Computed values

Cu1 S1 Te1 Y1 (R-3m)
functional: r²SCAN+rVV10
E_form: -1.3 eV/atom

Hg2Cd4S3Se3 (P3m1), at 1 GPa
functional: r²SCAN
V/N: 27 Å³/atom

Al4 Mn1 Ni2 (R-3m)
functional: PBEsol+DMFT
calculated Eg: 0.0 eV

Ge1 Hf3 Si2 V3 (P-62m)
functional: PET-OMat-S (machine-learned potential)
remark: without LO-TO splitting
maximum zone-center phonon frequency (no LO-TO splitting): 352 cm^-1

B2 O6 Pb1 Sr1 (R-3), +1.5% biaxial strain in the (0001) plane
functional: HSE
calculated minimum direct energy gap: 4.312 eV
elastic strain energy: 3.404 meV per atom
average in-plane stress (tensile positive): 3.067 GPa

Hg3 Se4 Sn1 (I-42m)
functional: WC
remark: doubtful: the gap is so narrow that the bands may be crossed or inverted
calculated minimum direct energy gap: 1.008 eV

Co1 Fe1 La1 (Imma), on the lattice of ScFeCo
functional: r²SCAN
DOS near EF (about ±0.2 eV): 0.965 states/eV per atom
DOS spin polarization near EF: -53.48 %
largest single-site spin moment (m_max): 2.206 μB

InAl5P2As4 (P3m1), at 2 GPa
functional: PET-OMAD-S (machine-learned potential)
V/N: 22 Å³/atom

Al2 La1 O6 Ti1 (P-3m1), on the lattice of LaLuAl2O6
functional: GGA-PBEsol
spectral reflectance at 589 nm: 13.91 %
n(589 nm): 2.188
imaginary part of the refractive index at 589 nm: 0.061
n(193 nm): 2.151
imaginary part of the refractive index at 193 nm: 1.141

Ba1 Pd2 Si2 (P4/nmm)
functional: r²SCAN+SOC
DOS near EF (about ±0.2 eV): 0.509 states/eV per atom

Ge1 S5 Sr4 (I4/m)
functional: r²SCAN
remark: doubtful
CBM effective mass: 0.29 m_e

Co2 Pt1 (Cmcm), -3.6% uniaxial strain along [100]
functional: GGA-PBEsol
remark: doubtful
MCA energy (positive for easy-axis anisotropy): 0.483 meV per atom
magnetocrystalline anisotropy energy density (positive for an easy axis): 6.475 MJ/m³